Computed values

amorphous InGaZnO4 of low density (4.75 g/cm³), O atom (neighbours Ga at 1.88 Å (which has 4 O), Ga at 1.90 Å (4 O), In at 2.07 Å (4 O); 2.77 Å from the defect) at an O vacancy (charge +1; the missing O was bonded to 3 In; nearest metals In at 2.0 Å, In at 2.2 Å, In at 2.3 Å, Ga at 3.3 Å and Ga at 3.7 Å); DFT-r2SCAN (remark: not checked against measurements; a learned potential made the glass; this form is never the stable one in HSE06); contact hyperfine parameter for O-17: -106 MHz; principal ¹⁷O HFCC (smallest in magnitude): -95.0 MHz; principal ¹⁷O HFCC (middle in magnitude): -96.0 MHz; oxygen-17 principal hyperfine parameter A of largest magnitude: -126 MHz